Computed values

- MgAg<sub>2</sub>Sn [P4/mmm]: PBEsol+SOC near-Fermi-level density of states (DOS, window half-width ≈ 0.2 eV) 0.313 states/eV per atom